{"formula": "Ca2Rh4InSb3", "sg": "C222", "case": "Pb substituting for Sb (4-fold site), 1 in 9", "xc": "PBEsol", "DOS near E_F (about ±0.4 eV) [states/eV per atom]": 0.590}
{"formula": "orthorhombic Zr2ZnIn", "sg": "Fmmm", "xc": "r2SCAN", "DOS near E_F (about ±0.4 eV) [states/eV per atom]": 0.691}
{"formula": "cubic BaSi2", "case": "niobium substitutional on silicon, 1/16 substitution", "xc": "LDA", "remark": "doubtful: it includes the strain energy of another functional's geometry", "substitutional energy [eV]": 2.5}
{"formula": "monoclinic YTiSi2O7", "sg": "C2", "case": "neutral titanium interstitial, 33 atoms per supercell", "xc": "PBEsol+U", "total magnetization of the cell [μB]": 5, "largest local spin magnetic moment μ_spin [μB]": 1.356}
{"formula": "tetragonal La2Au4Al3Si", "sg": "P-4m2", "case": "neutral silicon on the gold site (site 1 of 3), 30-atom supercell, referenced to the pure elements", "xc": "HSE06", "remark": "doubtful: it includes the strain energy of another functional's geometry", "defect formation energy [eV]": 0.4}
{"formula": "Cu2Ni2Zn4SiGe", "sg": "P2/m", "xc": "r2SCAN", "avg. distance from Ge to its 6 NNs [Å]": 2.400, "avg. distance from Si to its 6 NNs [Å]": 2.344}
{"formula": "monoclinic Ag2CdSiS3Se(010) surface", "sg": "Cm", "case": "7.8 Å thick film", "xc": "HISS+SOC", "theoretical energy gap [eV]": 2.9}
{"formula": "tetragonal ScZrPd6", "sg": "P4/mmm", "case": "neutral zirconium on the palladium site (next to 8 Pd and 4 Sc), 32 atoms per supercell", "xc": "r2SCAN", "remark": "doubtful", "DOS near E_F (about ±0.4 eV) [states/eV per atom]": 0.348}
{"formula": "orthorhombic PdIrTe3", "sg": "Cmc21", "xc": "HSE06", "DOS near E_F (about ±0.2 eV) [states/eV per atom]": 0.440}
{"formula": "monoclinic SrGeN2(001) surface", "sg": "P21/c", "case": "5.2 Å thick film", "xc": "PBEsol", "VBM depth below vacuum [eV]": 3.4}
{"formula": "rhombohedral La3Y2(10-11) surface", "sg": "R-3m", "case": "9.3 Å thick film", "xc": "PET-OMAD-S (machine-learned potential)", "surface energy [J/m^2]": 0.7}
{"formula": "hexagonal Hf4BiAsP2(11-20) surface", "sg": "P-6m2", "case": "9.3 Å thick film", "xc": "MACE-MPA-0 (machine-learned potential)", "surface energy [J/m^2]": 1.5}